Calculated properties

We ran DFT-PBEsol on a substitutional zinc impurity at the silicon site (ZnSi) in Co3 Si1 [I4/mcm, No. 140] (1 in 8) and found that its substitutional energy is 2.20 eV.